Within PBEsol, ZnAl2GeO6 (space group R3, #146) (remark: without LO-TO splitting) is found to have a highest Γ-point phonon frequency of 705 cm⁻¹.
Sr2Al3Sn (space group R-3m) was studied in PBEsol (remark: without LO-TO splitting), where its highest Γ-point phonon frequency equals 283 cm⁻¹.
Within PET-OMat-S (machine-learned potential), GaAl2AsBi2 (space group P3m1) (remark: without LO-TO splitting) is found to have a highest Γ-point phonon frequency of 334 cm⁻¹.
CH4 (space group C2/c) (at 4 GPa) was studied in r2SCAN+D3(BJ) (remark: without LO-TO splitting), where its highest Γ-point phonon frequency equals 3220 cm⁻¹.
GaV4C2As (space group P-6m2, #187) was studied in PET-OMAD-S (machine-learned potential) (remark: without LO-TO splitting), where its highest Γ-point phonon frequency equals 694 cm⁻¹.
Within r2SCAN, Cu2PtNb (space group P4/mmm, #123) (remark: without LO-TO splitting) is found to have a highest Γ-point phonon frequency of 211 cm⁻¹.
SnRb2Cl2Br4 (space group C2/m, #12) was studied in PET-MAD-S 1.6+D3(BJ) (machine-learned potential) (remark: without LO-TO splitting), where its highest Γ-point phonon frequency equals 292 cm⁻¹.
Y2Co2In (space group Immm) (on the lattice of Y2Ir2In) was studied in PBEsol (remark: without LO-TO splitting), where its highest Γ-point phonon frequency equals 219 cm⁻¹.